First-principles data

Q: What does HSE06 on r2SCAN geometries give for H_i at the Si-terminated core of the 90° Shockley partial in silicon carbide in F-43m, cubic (Burgers vector 1/6⟨112⟩, line along ⟨110⟩, glide plane (111), core structure: glide set, with the double-period reconstruction, one defect per 12.3 Å of line) (remark: the same calculation in r2SCAN missed its lab check in Si)?
A: The binding energy to the dislocation (positive if they attract, Fermi level 0.64 eV above the valence band) is 1.37 eV and the binding energy to the dislocation (positive if they attract, Fermi level 2.23 eV above the valence band) is 0.75 eV.

Q: What does r2SCAN meta-GGA give for Be on Si's site at the perfect 60° dislocation in Si in Fd-3m (Burgers vector 1/2⟨110⟩, line along ⟨110⟩, glide plane (111), core structure: glide set, with a 5/7 ring and its core atoms paired along the line, one defect per 15.4 Å of line) (remark: this method missed its lab check)?
A: The binding energy to the dislocation (positive if they attract, charge 0) is 1.26 eV and the binding energy to the dislocation (positive if they attract, charge -2) is 0.47 eV.